First-principles data

ordered Ga0.4Al0.6As (#8) / HSE / unit cell dimension a 13.33 angstrom / b-axis length 4.020 angstrom / c 9.843 angstrom / density ρ 4.306 g cm⁻³ / ⟨dNN⟩ 2.460 angstrom / lattice parameter β (conventional cell) 119.5 deg
Ti2TaCu3 (P2/m) / optB88-vdW / density of electronic states g(E) within roughly 0.2 eV on either side of the Fermi level 1.091 states/eV per atom
LiTcF6 (Fm-3m) / RPA@r²SCAN / enthalpy of formation -2.3 eV per atom
TaMnTe4 (#10) / r²SCAN+rVV10 / density ρ 7.399 g cm⁻³ / ⟨dNN⟩ 2.759 angstrom / unit cell dimension a 6.502 angstrom / b-axis length 3.801 angstrom / c 6.777 angstrom / lattice parameter β (conventional cell) 90.53 deg
Mg2ScZrAu2Cu2 (P-4m2), on the lattice of Mg2ScZrAu2Ag2 / r²SCAN / density of electronic states g(E) within roughly 0.2 eV on either side of the Fermi level 0.581 states/eV per atom
ordered In0.5Al0.5P0.5As0.5 (#25), (010)-plane biaxial strain: -2.4% / r²SCAN / unit cell dimension a 3.973 angstrom / b-axis length 4.167 angstrom / c 5.653 angstrom / density ρ 4.395 g cm⁻³ / ⟨dNN⟩ 2.428 angstrom / shortest In–X distance (X in the first shell) 2.537 angstrom
ordered Ga0.2Al0.8Sb (#119) / r²SCAN / transverse acoustic velocity vT in polycrystalline form 2.726 km/s / Debye temperature (elastic) 291.9 K
ordered In0.5Ga0.5N (#160) / GGA-PBEsol (remark: without LO-TO splitting) / top zone-centre optical mode 682 cm^-1
LiF (I4/mmm) / r²SCAN+rVV10 / density ρ 2.142 g cm⁻³ / ⟨dNN⟩ 1.923 angstrom / unit cell dimension a 2.717 angstrom / mean distance between the Li site and its first-shell neighbors 1.923 angstrom [experiment: LiF (phase not stated): density = 2.64 g/cm³ (single crystal, 4 K)]
BaPb2Te3 (#164), using the BaSn2Te3 cell parameters / DD-RSH-CAM / computed bandgap energy 1.7 eV
TaC (#189) / r²SCAN (remark: without LO-TO splitting) / top zone-centre optical mode 822 cm^-1
ordered BeSiP0.5As1.5 (#5) / HSE / computed Eg (direct) 1.657 eV / hole effective mass (harmonic mean over directions) 0.249 m_0
La2Ge2S (#166) / HSE / density of electronic states g(E) within roughly 0.2 eV on either side of the Fermi level 0.240 states/eV per atom
MgCdZn3O5 (Imm2) / DFT-LDA / hole effective mass (harmonic mean over directions) 0.545 m_0
Ba2TaSnO6 (P4/mmm), at 12 GPa / MACE-MPA-0 (machine-learned potential) / mean atomic volume 14 Å³ per atom
ZrCuAl2 (#123) / r²SCAN / mean atomic volume 16 Å³ per atom
Ta3NbN4O4 (P1) / r²SCAN / density ρ 9.794 g cm⁻³ / ⟨dNN⟩ 2.019 angstrom / unit cell dimension a 4.974 angstrom / b-axis length 5.037 angstrom / c 5.188 angstrom / average distance between Ta and its 7 nearest neighbours 2.091 angstrom
ordered GaP0.5Sb0.5 (#8) / HISS / computed Eg (direct) 1.446 eV
PtGe2 (#225), using the PtSn2 cell parameters / optB86b-vdW (remark: without LO-TO splitting) / top zone-centre optical mode 77 cm^-1
SnTiF6 (Fm-3m) / HSE / enthalpy of formation -3.1 eV per atom
SrCaPd2Si2 (P4mm) / MS-PBEl / mean atomic volume 22 Å³ per atom
ordered In0.4Al0.6As0.4Sb0.6 (#160), (0001)-plane biaxial strain: -1.5% / r²SCAN / lowest zone-centre optic mode frequency (negative when imaginary) 35.16 cm^-1
Nb3S2 (#139) / r²SCAN+D3(BJ) / unit cell dimension a 3.333 angstrom / c 15.21 angstrom / density ρ 6.739 g cm⁻³ / ⟨dNN⟩ 2.552 angstrom / average distance between Nb and its 8 nearest neighbours 2.747 angstrom
ordered Zr0.75Ti0.25S2 (#166) / r²SCAN / bulk modulus B0 47 GPa